Task: estimate the hybrid DFT (HSE06) result for Sn2MnCr3 in P4mm.
Answer: density of states within about 0.4 eV of the Fermi level 0.615 states/eV per atom